Simulation summary

Formula	Symmetry	Case	Method	Remark	Surface energy [J m-2]
Mg2HgZn2Te5	Imm2	(100) surface, 8.9 Å film	hybrid DFT (HSE06)	-	0.26
trigonal Cd<sub>2</sub>KRbAs<sub>2</sub>(11-20)	No. 164	9.0 Å film	DFT (PBEsol)	-	0.46
tetragonal AuRb<sub>3</sub>I<sub>2</sub>(100)	No. 139	10.2 Å film	DFT (r2SCAN)	-	0.19
BaNi2Ge	P63/mmc	(10-10) surface, 7.1 Å film	DFT (LDA)	doubtful: it includes the strain energy of another functional's geometry	1.67
tetragonal Rb<sub>4</sub>OBr<sub>2</sub>(001)	No. 139	8.5 Å film	hybrid DFT (HSE06)	-	0.08
tetragonal WNb<sub>2</sub>(001)	No. 139	19.4 Å film	DFT (LDA)	doubtful: it includes the strain energy of another functional's geometry	2.93
RbK5As2	P3m1	(11-20) surface, 5.8 Å film	hybrid DFT (HSE06)	doubtful: it includes the strain energy of another functional's geometry	0.16
orthorhombic Ru<sub>2</sub>WNbTa<sub>2</sub>(100)	No. 65	8.9 Å film	DFT (PBEsol)	-	2.80
Ca5Ag4Zn	P4/mmm	(110) surface, 10.3 Å film	DFT (PBEsol)	-	0.70
tetragonal AlPt<sub>2</sub>Mn(110)	No. 123	8.0 Å film	PET-OMat-S (machine-learned potential)	not the ground state	1.53
monoclinic ZnCu<sub>2</sub>SiS<sub>3</sub>Se(010)	No. 8	7.4 Å film	r2SCAN+D3(BJ)	doubtful: it includes the strain energy of another functional's geometry	0.78
Zn5S3Se2	Imm2	(100) surface, 7.7 Å film	DFT (LDA)	doubtful: it includes the strain energy of another functional's geometry	0.67
tetragonal In<sub>3</sub>PtSc<sub>4</sub>(110)	No. 123	9.1 Å film	AM05	doubtful: it includes the strain energy of another functional's geometry	1.18
hexagonal InCu(10-10)	No. 191	6.1 Å film	BEEF-vdW	doubtful: it includes the strain energy of another functional's geometry	0.75
trigonal Ag<sub>2</sub>PtMg<sub>6</sub>(10-11)	No. 164	3.7 Å film	mBEEF	doubtful: it includes the strain energy of another functional's geometry	0.94
trigonal GaAlN<sub>2</sub>(11-20)	No. 156	6.3 Å film	WC	doubtful: it includes the strain energy of another functional's geometry	2.25
ZrPdSb	Pnma	(001) surface, 15.8 Å film	HISS	doubtful: it includes the strain energy of another functional's geometry	1.72
cubic Ba<sub>2</sub>P(001)	No. 227	6.6 Å film	PBEsol+D3(BJ)-ATM	-	0.45
tetragonal PdV(001)	No. 129	5.9 Å film	r2SCAN+D3(BJ)+SOC	-	2.21
tetragonal RuSrPF(100)	No. 129	8.0 Å film	DFT (PBEsol)	-	1.36
tetragonal YLaBC<sub>2</sub>(100)	No. 107	9.4 Å film	DFT (r2SCAN)	doubtful: the cell's symmetry or starting geometry may have kept it from a lower structure	1.51
ScBiS3	P21/m	(100) surface, 18.3 Å film	DFT (PBEsol)	-	0.60
hexagonal AgPd(11-20)	No. 187	5.6 Å film	EAM (force field)	-	1.38
YbCu2Si2	I4/mmm	(100) surface, 7.8 Å film	DFT (r2SCAN)	doubtful	1.61
HfSnO4	P2/c	(010) surface, 11.5 Å film	DFT (LDA)	doubtful: it includes the strain energy of another functional's geometry	1.78
orthorhombic GaTlO<sub>2</sub>(010)	No. 46	4.0 Å film	MACE-MPA-0 (machine-learned potential)	-	0.62
Sr3Pd2As3	Cmcm	(010) surface, 11.2 Å film	DFT (PBEsol)	-	0.64
hexagonal PdCrP(10-10)	No. 189	21.9 Å film	hybrid DFT (HSE06)	doubtful: it includes the strain energy of another functional's geometry	1.29
tetragonal InRh<sub>3</sub>(100)	No. 139	5.9 Å film	r2SCAN+SOC	-	2.00
tetragonal Pd<sub>4</sub>Ti(110)	No. 87	4.4 Å film	hybrid DFT (HSE06)	doubtful: it includes the strain energy of another functional's geometry	1.72
tetragonal Zn<sub>5</sub>Ir<sub>4</sub>(110)	No. 139	11.2 Å film	HSEsol	doubtful: it includes the strain energy of another functional's geometry	2.71
In4GaAs2Sb3	Imm2	(010) surface, 8.9 Å film	PET-OMAD-S (machine-learned potential)	-	0.46